crystal & space group & theory & remark & result \\
\hline
OsAl & Pm3̄m, cubic & r²SCAN + defect scattering theory & not checked against measurements; spin-orbit coupling would change it; it's magnetic in only some functionals & residual resistivity per at.% excess Os in the dilute limit, with Os_Al antisite defects 5.78 μΩ-cm \\
OsSi & Pm3̄m, cubic & r²SCAN + defect scattering theory & not checked against measurements; may not be converged with the cell's size; spin-orbit coupling would change it & residual resistivity per at.% excess Os in the dilute limit, with Si vacancies as the compensating defect 17.1 μΩ-cm; residual resistivity per at.% excess Si in the dilute limit, with Os vacancies as the compensating defect 8.68 μΩ-cm \\